Simulation summary

[DFT-PBEsol] (0001) surface of β-Si₃N₄ bearing 6.0 NH₂ and 6.0 NH per square nanometer, band of the symmetric C-H stretch of CH3 bonded to N (mixed with the C-H stretch of CH3 bonded to N; 2 modes per cell) at the reacting site after the step N-H* + HfCp(NMe2)3 → N-Hf(C5H5)(NMe2)2* + HNMe2, 1.5 nm² cell (remark: not checked against measurements; the product may have lower forms): out-of-plane IR intensity per cell = 82 km/mol
[DFT-PBEsol] amorphous SiO₂ with a surface OH density of 4.1 nm⁻², band of the antisymmetric deformation of CH3 bonded to N (4 modes per cell) at the reacting site after the step O-H* + SiMe3(NMe2) → O-SiMe2(NMe2)* + CH4, 1.5 nm² cell (remark: not checked against measurements; one small patch, and a learned potential made the glass; the product may have lower forms; rough, from few k-points): in-plane infrared intensity Ix + Iy per cell = 84 km/mol
[DFT-PBEsol] clean Si(111)-2×2 with adatoms, band of the symmetric P-H stretch of PH2 bonded to Si (one mode per cell) at the reacting site after the step PH3(g) → PH2* + H* (at an adatom and the nearest rest atom (bare Si and bare Si)), 1.5 nm² cell (remark: not checked against measurements; the product may have lower forms; rough, from few k-points): in-plane infrared intensity Ix + Iy per cell = 33 km/mol